CuNiO2 (C2/m, monoclinic) by r²SCAN+U => shear modulus 71 GPa, tensile modulus 188 GPa
silica (Im-3m, cubic) by r2SCAN meta-GGA => shear modulus 18 GPa, tensile modulus 51 GPa [measured: SiO2 (amorphous, fused silica): Young's modulus = 73.1 GPa (298 K); SiO2 (amorphous, glass): shear modulus = 31 GPa]
GeWO4 (Cc, monoclinic) by r2SCAN meta-GGA => shear modulus 43 GPa, tensile modulus 107 GPa
YCrTeO6 (P-31c) by r2SCAN meta-GGA => shear modulus 80 GPa, tensile modulus 205 GPa
Ni12Rh2O15 (C2/m, monoclinic) by r²SCAN+U => shear modulus 99 GPa, tensile modulus 254 GPa
BiMgTaO6 (P42nm) by r2SCAN meta-GGA => shear modulus 82 GPa, tensile modulus 211 GPa
AgIrO3 (Pn-3, cubic) by r2SCAN meta-GGA => shear modulus 22 GPa, tensile modulus 61 GPa
Hf9PdZn3Pb (P4mm, tetragonal) by r²SCAN+rVV10 => shear modulus 46 GPa, tensile modulus 122 GPa
AgCu9Be5Si5Te20 (I-4, tetragonal) by r²SCAN+rVV10 => shear modulus 31 GPa, tensile modulus 81 GPa
CoPd2 (I4/mmm, tetragonal) by r2SCAN meta-GGA => shear modulus 70 GPa, tensile modulus 186 GPa
CrSb2O6 (C2/c, monoclinic) by r²SCAN+U => shear modulus 95 GPa, tensile modulus 240 GPa
Zr12Sn2TcSiO32 (P1, triclinic) by r2SCAN meta-GGA => shear modulus 80 GPa, tensile modulus 209 GPa
InSe2 (C2/m) by r²SCAN+rVV10 => shear modulus 15 GPa, tensile modulus 39 GPa
Sc3AsTe (Pnma, orthorhombic) by DFT (PBEsol) => shear modulus 51 GPa, tensile modulus 127 GPa
PtGeS (P213) by r²SCAN+rVV10 => shear modulus 89 GPa, tensile modulus 224 GPa
MgPt2Sn3 (P-4m2, tetragonal) by r2SCAN meta-GGA => shear modulus 38 GPa, tensile modulus 101 GPa
CsBa3Nb4O13 (P4/mmm, tetragonal) by r2SCAN meta-GGA => shear modulus 53 GPa, tensile modulus 135 GPa
LuY4Co4Al3 (Cmcm, orthorhombic) by r2SCAN meta-GGA => shear modulus 35 GPa, tensile modulus 93 GPa
CoNi2Sn2S2 (C2/m, monoclinic) by r2SCAN meta-GGA => shear modulus 50 GPa, tensile modulus 125 GPa
TaWTcC2N (Amm2, orthorhombic) by r2SCAN meta-GGA => shear modulus 263 GPa, tensile modulus 643 GPa
Tl3TaO4 (P63, hexagonal) by r2SCAN meta-GGA => shear modulus 5 GPa, tensile modulus 11 GPa
Rb8Hg4InVSi2Te16 (P-42m, tetragonal) by r²SCAN+rVV10 => shear modulus 12 GPa, tensile modulus 29 GPa
anticotunnite lithium oxide by r2SCAN meta-GGA => shear modulus 51 GPa, tensile modulus 126 GPa [measured: Li2O (Fm-3m): Young's modulus = 140 GPa (ceramic)]
Pt5Cd3 (Pmmm, orthorhombic) by r2SCAN meta-GGA => shear modulus 56 GPa, tensile modulus 153 GPa
Ni27Os2O30 (P-1, triclinic) by r²SCAN+U => shear modulus 90 GPa, tensile modulus 236 GPa
ZrTaN3 (Cmcm) by DFT (PBEsol) => shear modulus 155 GPa, tensile modulus 392 GPa
CaGe (Cmcm, orthorhombic) by r2SCAN meta-GGA => shear modulus 38 GPa, tensile modulus 91 GPa
Fe2BeAl3 (Fd-3m, cubic) by r2SCAN meta-GGA => shear modulus 78 GPa, tensile modulus 192 GPa
La2Sc3RuSn2 (P4/mmm, tetragonal) by r2SCAN meta-GGA => shear modulus 39 GPa, tensile modulus 100 GPa
In3BiTe (P21/m, monoclinic) by r²SCAN+rVV10 => shear modulus 16 GPa, tensile modulus 38 GPa
LiSr8Cu3(AsO4)7(SO4) (Pm) by r²SCAN+U => shear modulus 20 GPa, tensile modulus 53 GPa
Hf2Ge2AsTe (P4mm) by r2SCAN meta-GGA => shear modulus 67 GPa, tensile modulus 166 GPa